DFT results

Task: estimate the optB88-vdW result for the (110) face of tetragonal CoNi$_{2}$Cu$_{2}$ intermetallic [I4/mmm, No. 139] (7.0 Å thick layer) (remark: doubtful: it includes the strain energy of another functional's geometry).
Answer: surface formation energy 2.39 J/m2

Q: What does LDA give for rhombohedral AlIn$_{4}$P$_{3}$As$_{2}$(11-20) [R3m, No. 160] (4.1 Å thick layer)?
A: The mean nearest-neighbour (NN) spacing is 2.441 Å, the height difference between the highest and lowest nuclei in the film is 2.835 Å and the minimum interatomic distance is 2.287 Å.